Simulation summary

r²SCAN gives Y4NiTe (space group Pnma) a states at Fermi level with spin-orbit coupling of 0.59 per eV per atom.
r²SCAN gives the Mössbauer signal from 99Ru nuclei in V₂Ru₃Ga (space group P4/mmm) a mean isomer shift against Ru metal of -0.13 mm/s.